Q: What does r²SCAN ΔSCF on r²SCAN+rVV10 geometries give for a C atom (in C10H31N5Ta; bonded to 3 H and N; one of 10 alike) of reacted Ta(NMe2)5 (turned into C10H31N5Ta (with H from the slab, on O)) on amorphous Al2O3 with 7.2 OH per nm² (coverage 0.45 per nm²) (remark: not checked against measurements; one small patch, and a learned potential made the glass; the surface is metastable, as it has a lower form; other products may be lower)?
A: The core-level C 1s binding-energy shift (relative to C bonded to 3 H and N in gaseous Ta(NMe2)5) is -0.03 eV and the initial-state part of the C 1s shift (relative to C bonded to 3 H and N in gaseous Ta(NMe2)5) is 0.58 eV.